Crystal  Space group  System  Functional  Result
SbSi2TaO8  I-4m2  -  MACE-MPA-0 (machine-learned potential)  polycrystalline shear modulus in the Voigt-Reuss-Hill approximation 66.12 GPa; E_VRH 178.2 GPa; C11 311.2 GPa; C12 92.70 GPa; C13 142.4 GPa; C33 417.9 GPa
NbVO5  #31  ε_[010] = -3%, uniaxial  PBE  computed bandgap 1.62 eV